A neutral Te-on-Cr antisite in SnCr2Te4 in I41/amd (28-atom cell, from the pure elements) was studied in r2SCAN+rVV10 (remark: doubtful: it includes the strain energy of another functional's geometry), where its defect formation energy equals 1.6 eV. Co2Ni2Cu in P-3m1 was studied in DFT-LDA, where its density of states within about 0.2 eV of the Fermi level equals 0.912 states/eV per atom, its spin polarisation near the Fermi level equals -58.57 % and its largest spin moment on one atom equals 1.536 μB. Within DFT (PBEsol), a (100)-oriented InAuTe2 surface in P2_1 (6.8 Å film) is found to have an electron affinity of 4.4 eV. a (100)-oriented NpAsS surface in P4/nmm (5.7 Å film) was studied in PBEsol+SOC, where its work function equals 4.0 eV. Within HSE06 hybrid DFT, PtLaSi2 in Cmcm is found to have a density of states within about 0.4 eV of the Fermi level of 0.300 states/eV per atom, a shear modulus (Hill average) of 69.42 GPa, a Young's modulus (Hill average) of 176.4 GPa, a Poisson's ratio (Hill average) of 0.271, a longitudinal speed of sound in a polycrystal of 5.149 km/s and a transverse speed of sound in a polycrystal of 2.888 km/s. ZnCuRhHf in F222 was studied in r2SCAN meta-GGA, where its density of states within about 0.4 eV of the Fermi level equals 0.465 states/eV per atom. Within r2SCAN+rVV10, PtSn2Se6 in P-31m is found to have an elastic constant C33 of 25.01 GPa, an elastic constant C44 of 6.66 GPa and a Poisson's ratio (Hill average) of 0.257. Within HSE06 hybrid DFT, LaTaO4 in P2/c is found to have an energy of formation of -3.4 eV/atom. a (110)-oriented Cu8Rh surface in I4/mmm (16.1 Å film) was studied in r2SCAN meta-GGA, where its surface energy equals 1.8 J/m2. An Ir-for-Co substitution (Ir_{Co}) in AlCoSi in F-43m (1 in 8) was studied in r2SCAN meta-GGA, where its substitution energy equals -0.9 eV. Within SCAN, ordered Rb3Ta0.5Nb0.5Se3Te in Cm (remark: doubtful: it includes the strain energy of another functional's geometry) is found to have an energy of formation of -1.2 eV/atom. Within BEEF-vdW, VNbIn2O8 in I-4 is found to have a calculated band gap of 2.0 eV. Within r2SCAN meta-GGA, a neutral Ni-on-Mg antisite in MgScNiCu in F-43m (32-atom cell) is found to have a mean outward shift of the defect site's first shell of neighbours of -0.113 Å and a largest shift of a host atom of 0.135 Å. A neutral Al vacancy (V_{Al}) (site 2 of 4) in Al2ScN3 in P3m1 (48-atom cell) was studied in HSE06 hybrid DFT, where its calculated gap between filled and empty levels equals 1.562 eV, its net spin moment of the cell equals 3.003 μB and its largest spin moment on one atom equals 0.554 μB. Within DFT (PBEsol), a neutral As vacancy (V_{As}) (site 3 of 5) in ordered In0.875Ga0.125As0.625Sb0.375 in R3m (48-atom cell, from the pure elements) (remark: doubtful: it relaxed to a cell whose proportions differ from the given one's by over 8%) is found to have a defect formation energy of 2.3 eV. A Nb-for-Ta substitution (Nb_{Ta}) (site 4 of 5) in MoTa7 in Pmmm (1 in 28) was studied in DFT (PBEsol), where its density of states within about 0.4 eV of the Fermi level equals 1.149 states/eV per atom.